First-principles data

MgIn2Se2S2 [No. 5] by DFT-PBEsol => V/N 26.2 A^3/atom